According to r2SCAN-D4//ωB97X-D3(BJ), the gas-phase dissociative electron attachment e⁻ + Zr(OMe)3(SMe) → Zr(OMe)2(SMe) + OCH3⁻ (remark: not checked against measurements) has a thermochemical onset at 0 K of 3.30 eV.

At the HSE06 on r2SCAN geometries level, silicon (space group Fd-3m) substitutionally doped with bismuth to 3.9×10²⁰ atoms/cm³ (0.781 atomic percent) (neutral dopants arranged periodically, fixed undoped r2SCAN cell, without spin-orbit interaction) (remark: this method missed its lab check) shows a calculated change in E_g on adding as many electrons to the undoped host in jellium of -0.014 eV, an optical effective mass of the undoped host with the same number of electrons added in a jellium background of 0.332 m0 and a bare plasma frequency ω_p of the dopant-free host with equally many electrons in jellium of 1.27 eV.

According to optB88-vdW//rev-vdW-DF2, the elementary step Al(C2H5)2* + RhF6* → Al(C2H5)2F* + RhF5* on Al/Rh-terminated RhAl(110) (remark: this method puts whole depositions too far uphill) has a surface reaction energy ΔE, each adsorbate in its own cell of -4.30 eV.

At the RPBE-D3//r2SCAN+rVV10 level, H2O on Ge(100)-(2×1) bearing a SH–H pair on every dimer in the same-side (non-alternating) arrangement along the row (0.78 intact molecules per nm²) (remark: not checked against measurements) shows an adsorption energy (negative if bound) of -0.36 eV.

According to r2SCAN with HSE06 band edges, a Ca atom occupying a Zn lattice site in zincite (ZnO) (chemical potentials referenced to the elemental phases) (remark: not checked against measurements) has a formation energy with the Fermi level at midgap of -2.52 eV and a preferred defect charge q with the electron chemical potential at mid-gap of 0.00 e.

At the r2SCAN-D4/SMD//B3LYP-D4 level, Si–N bond cleavage in the silicon nitride cluster model Si(NHSiH3)2F-NHSiH3 by HF with HCl in aqueous solution (3 additional explicit water molecules, 1 M preassociated etchant, alternative associative pathway, not the lowest path found) (remark: this method missed its lab check; ωB97M-V's Si-N barriers are far below those from measured etch rates) shows a ΔG‡(25 °C, largest rise from reactants or any earlier minimum) of 45.0 kJ/mol.

At the DFT (r2SCAN) level, vacancy-compensated Ca-doped Hf0.5Zr0.5O2 in the antipolar Pbca structure, 3.12% Ca on cation sites, 1.56% V_O on O sites (in-plane lattice fixed to the polar phase's (001) plane at -3% biaxial strain, most stable orientation of this phase, one Zr16Hf15CaO63 special quasirandom structure) (remark: not checked against measurements) shows an energy relative to the polar orthorhombic Pca2_1 film of -82.9 meV per formula unit.

At the DFT (r2SCAN) level, an In atom (bonded to 5 O; 3.78 Å from the defect) at an O vacancy holding one H (charge -1; as H on metal; the missing O was bonded to 1 In, 1 Ga and 1 Zn; nearest metals In at 1.5 Å, Ga at 1.6 Å, Ga at 2.6 Å, Ga at 3.5 Å and Ga at 3.6 Å) in amorphous InGaZnO4 (remark: not checked against measurements; a learned potential made the glass; the structure isn't a minimum in HSE06; metals trap two of the electrons, and in HSE06 such forms are almost never as stable as charge +1; without the cell's charged background, about 0.2 eV higher per unit of positive charge; with the core hole its sign may differ) shows an initial-state In 1s core-level binding energy shift relative to the In average in the defect-free film of 0.27 eV and an initial-state In 1s core-level binding energy shift relative to the same atom in the defect-free structure of -0.45 eV.

At the r2SCAN+rVV10 level, Pca2_1 ZrO2:(Al,Ce) with 6.25% Al and 3.12% Ce on the cation sublattice and 1.56% charge-compensating V_O on the O sublattice (σ = 0, single SQS configuration, Zr29Al2CeO63) shows a theoretical density of 5.919 g/cm3 and an effective polar phonon wavenumber of 289 cm^-1.

According to harmonic transition-state theory on RPBE//rev-vdW-DF2, CHCH2CCCH* → CH2CCCH* + CH* on Rh(211) has a base-10 logarithm of the forward reaction rate constant in s⁻¹ at 200 °C of 5.6, a base-10 logarithm of the forward reaction rate constant in s⁻¹ at 300 °C of 7.0, a base-10 logarithm of the forward reaction rate constant in s⁻¹ at 400 °C of 8.0 and a log10(k_rev/s⁻¹) at 300 °C, per site at unit coverages of 1.7.

According to PBEsol (partly with r2SCAN force constants) + T-matrix and Boltzmann transport, a P atom occupying a Sn lattice site in rutile SnO2 (charge state +1, free-carrier scattering neglected, defect concentration 1 × 10²⁰ cm⁻³) (remark: the same calculation in r2SCAN missed its lab check on dopants that give free carriers; the defect's scattering is probably a little low) has a κ_L (⊥ c, 300 K) of 26.0 W/m·K and a lattice thermal conductivity along the c axis at 300 K of 36.8 W/m·K.

At the harmonic transition-state theory on r2SCAN+rVV10//rev-vdW-DF2 level, CH2CC(a) → CH2C(a) + C(a) on the ruthenium (0001) surface (remark: the same calculation in rev-vdW-DF2 missed its lab check on barriers) shows a base-10 logarithm of the forward reaction rate constant in s⁻¹ at 200 °C of 2.3, a base-10 logarithm of the forward reaction rate constant in s⁻¹ at 300 °C of 4.1, a base-10 logarithm of the forward reaction rate constant in s⁻¹ at 400 °C of 5.4 and a log10(k_rev/s⁻¹) at 300 °C, per site at unit coverages of -1.6.

At the HSEsol level, an Y atom occupying a Ge lattice site in rutile GeO2 (lowest formation energy configuration for each q) (remark: not checked against measurements) shows a defect relaxation volume for q = 0 of 15.8 Å^3.

According to hybrid DFT (HSE06), V_O defect in the interface region of a-SiO2 on a-InGaZnO4, interface model 2 (distance to interface 1 = 0.5 Å, in a-InGaZnO4, nearest neighbors 1 × In, 1 × Si, 1 × Zn) (remark: one site in one model; includes a wider rearrangement of the stack; not converged with the cell's size; a lower structure may be missing; this method missed its lab check) has a U_eff = E(q+1) + E(q−1) − 2E(q) at q = +1 of -0.57 eV.

According to scalar-relativistic PBE0, a single gas-phase pair of neutral Na and Ti atoms (lowest electronic state found, head-on collision, vs. center-of-mass energy) (remark: not checked against measurements) has a minimum internuclear distance at a collision energy of 1000 eV of 0.4102 angstrom and a minimum internuclear distance at a collision energy of 3000 eV of 0.2539 angstrom.

According to optB88-vdW//rev-vdW-DF2, Mo(HCl)NCl2* dissociation to MoNCl2* + HCl* on β-Mo2N(001) (Mo/N termination) (remark: this method puts whole depositions too far uphill; a bond is so stretched that an adsorbate may be little more than its pieces) has a surface reaction energy ΔE, each adsorbate in its own cell of -0.02 eV.

According to hybrid DFT (HSE06), an As-on-Ga antisite defect in zinc-blende GaAs in F-43m, No. 216 (charge +1, spin 1/2, about Td symmetry, nucleus: Ga with 4 As at 2.45 to 2.46 Å, 6.18 Å from the atom with the most spin, mean of 12 alike) (remark: the isotropic part lacks core polarization) has a ⁶⁹Ga isotropic hyperfine coupling of -1.32 MHz and an anisotropic part (A∥ − a_iso)/2 of the ⁶⁹Ga hyperfine interaction of -0.08 MHz.

At the r2SCAN with half a core hole level, an O atom (neighbours Ga at 1.88 Å (which has 5 O), In at 2.07 Å (6 O), In at 2.20 Å (6 O)) in amorphous In-Ga-Zn oxide (In:Ga:Zn = 2:1:1) (defect-free, quenched sample 1, 1 eV broadening, energy scale calibrated to ZnO's measured peak) (remark: such values missed their lab check; a learned potential made the glass) shows an O K-edge absorption onset at a cross section of 0.25 Mb of 531.35 eV, an intensity-weighted mean energy of the O K-edge absorption (528–548 eV) of 538.66 eV, a location of the 1st of 4 maxima in the O K-edge absorption cross-section of 533.9 eV, a photon energy of O K-edge absorption peak 2 of 4 of 536.0 eV, an O K-edge XANES peak position (peak 3 of 4) of 540.8 eV and an energy of the 4th of 4 peaks in the oxygen K-edge X-ray absorption spectrum of 542.5 eV.

At the hybrid DFT (HSE06) level, F on O's site in amorphous Ga2O3 (at an O site originally bonded to Ga at 1.90 Å, Ga at 1.90 Å, Ga at 1.98 Å) (remark: a learned potential made the glass; not checked against measurements; one site in one model) shows a V_O filling energy per ½F2 (charge 0 vacant, +1 occupied, ε_F at the CBM, negative if energy is released) of -3.81 eV and a V_O filling energy per ½F2 (charge +2 vacant, +1 occupied, ε_F at the CBM, negative if energy is released) of -5.04 eV.

At the DFT (r2SCAN) level, a Ga atom (bonded to 5 O; to 4 O without the defect; 2.54 Å from the defect) at interstitial H (charge -1; as a hydroxyl; nearest metals Ga at 2.5 Å, In at 2.7 Å, Ga at 2.8 Å, In at 3.1 Å and Ga at 3.3 Å) in amorphous In-Ga mixed oxide with a molar In-to-Ga ratio of 1:1 (remark: such values missed their lab check; a learned potential made the glass; it may ionize in a larger cell; metals trap two of the electrons, and in HSE06 such forms are almost never as stable as charge +1; includes a lasting rearrangement of the glass) shows a ⁷¹Ga quadrupolar coupling constant C_Q of -16.5 MHz and a η_Q of 0.63.

At the DFT (r2SCAN) level, an O atom (bonded to 4 In; 3.77 Å from the defect) at interstitial H (charge -1; as H on metal; nearest metals In at 1.9 Å, In at 2.0 Å, In at 2.2 Å, Zn at 2.9 Å and Ga at 3.2 Å) in amorphous indium gallium zinc oxide with an atomic ratio of In:Ga:Zn = 2:2:1 (remark: not checked against measurements; a learned potential made the glass; usually not the lowest form at this charge; without the cell's charged background, about 0.2 eV higher per unit of positive charge; with the core hole its sign may differ) shows an initial-state O 1s core-level binding energy shift relative to the O average in the defect-free film of 0.00 eV and an initial-state O 1s core-level binding energy shift relative to the same atom in the defect-free structure of -0.20 eV.

According to B2GP-PLYP-D3(BJ)//ωB97X-D3(BJ), the gas-phase dissociative electron attachment e⁻ + Si(NsBu2) → Si + NsBu2⁻ (remark: not checked against measurements) has a thermochemical onset at 0 K of 2.99 eV.

At the DFT (PBEsol) level, ytterbium-doped wurtzite AlN (33.3% of cation sites) (stress-free, Al32Yb16N48 SQS supercell, one configuration, monodomain) (remark: the same calculation in r2SCAN+rVV10 missed its lab check) shows a piezoelectric charge constant d33 of 21.2 pm/V, a piezoelectric charge constant d31 of -8.6 pm/V, a piezoelectric charge constant d15 of -4.2 pm/V and a d33,f piezo coefficient of a clamped thin film (c-axis direction) of 10.92 pm/V.

At the HSE06 (partly with r2SCAN force constants) + T-matrix and Boltzmann transport level, a Mo interstitial defect in 4H-SiC (4H structure with 1e20 cm⁻³ charge-neutral defects, mean over crystal directions) (remark: the same calculation in r2SCAN missed its lab check; from a small supercell, whose images affect the defect strongly) shows a κ_ph at T = 200 K of 239 W/m·K, a κ_ph at T = 400 K of 116 W/m·K and a κ_ph at T = 600 K of 82.9 W/m·K.